Computed values

Crystal  Symmetry  Theory  Result
Sr3Cr2O6  #139  r2SCAN+U  Cr 3d electron count per atom (filled states) 4.2; chromium 3d band centre (filled states only, Fermi level at zero) -2.85 eV; O 2p electron count per atom (filled states) 5.2; oxygen 2p band centre (filled states only, Fermi level at zero) -3.52 eV
HfZr5C6  #12  DFT-r2SCAN  elastic stiffness C11 463 GPa; elastic stiffness C12 115 GPa; elastic stiffness C13 120 GPa; elastic stiffness C22 464 GPa; elastic stiffness C23 121 GPa; elastic stiffness C33 458 GPa
BaMgAgAl  #160  DFT-r2SCAN  Ba 5p electron count per atom (filled states) 6.0; barium 5p band centre (filled states only, Fermi level at zero) -14.38 eV; Ag 4d electron count per atom (filled states) 9.8; silver 4d band centre (filled states only, Fermi level at zero) -5.36 eV; Al 3p electron count per atom (filled states) 3.4; aluminum 3p band centre (filled states only, Fermi level at zero) -1.82 eV
RhIr3  Pm-3m  DFT-r2SCAN  density of states at the Fermi energy 0.95 per eV per atom